First-principles data

- Mg₂CdZn₃O₆ [P31m, No. 157]: MACE-MPA-0 (machine-learned potential) aggregate shear-wave velocity V_S 2.674 km/s, Debye temperature from elastic constants 381.5 K
- ordered In₀.₆Al₀.₄P [R3m, No. 160]: DFT-PBEsol aggregate shear-wave velocity V_S 3.049 km/s, Debye temperature from elastic constants 354.2 K